DFT results

When Zr3S2Se2Te2 (P3m1) (P3m1 order with 18% unlike pairs) is calculated with rev-vdW-DF2 (remark: doubtful: a label or description may not fit the structure that was computed), the energy relative to the P3m1 order with 16% unlike pairs is -19.79 meV/atom.